Calculations on a neutral Zn vacancy (site 1 of 3) in Cd4Zn3Se2Te5 (space group R3m) (42-atom cell, from the pure elements) with r2SCAN+rVV10 (remark: doubtful: it includes the strain energy of another functional's geometry) yield a formation enthalpy of 2.67 eV.
With PET-OMAD-S (machine-learned potential), we obtain for CaCu4Zn2 (space group I4/mmm) a mean atomic volume of 14.2 Å³/atom.